{"compound": "rutile-structured TiO2 with Ti-site co-substitution of 4 Mg and 8 Sb per 12-f.u. supercell", "system": "lowest-energy config. found, stress = 0, SG P42/mnm, ideal rutile axes a ≤ b", "method": "PBEsol on r²SCAN+rVV10 geometries", "remark": "not checked against measurements", "mean Born effective charge Z*_aa of Sb [e]": 4.79, "average Z*_bb(Sb) [e]": 4.79, "site-averaged BEC of Sb along c [e]": 5.11, "mean Born effective charge Z*_aa of Mg [e]": 2.13, "average Z*_bb(Mg) [e]": 2.13, "site-averaged BEC of Mg along c [e]": 2.33}